Ba8 Pd3 Pt2 (C2/m, no. 12), neutral Pd antisite on the Pt site (Pd_{Pt}), 26-atom cell, from the pure elements
functional: GGA-PBEsol
defect formation energy: 0.55 eV